First-principles data

Within PET-OMat-S (machine-learned potential), CdEu4STe4 [R3m, rhombohedral] is found to have a shear modulus (VRH average) of 18.92 GPa, an aggregate Young's modulus Y (VRH) of 48.77 GPa, an elastic constant C11 of 61.96 GPa, an elastic constant C12 of 24.61 GPa, an elastic constant C13 of 27.99 GPa and an elastic constant C33 of 60.81 GPa.
Co2In3Ti3 [P-62m, hexagonal] (on the lattice of Zr3Co2In3) was studied in r2SCAN, where its DOS within ~0.2 eV of E_F equals 0.634 states/eV per atom.
ordered Rb0.5K0.5SbS2 [C2, monoclinic] was studied in HSE06, where its d_min(Rb–first shell) equals 3.340 Å and its longest Rb–X distance (X = first-shell neighbor) equals 3.353 Å.
ordered In0.25Ga0.25Al0.5Sb [P-4m2, tetragonal] was studied in LDA (remark: doubtful: it includes the strain energy of another functional's geometry), where its ΔE_f equals -0.12 eV/atom.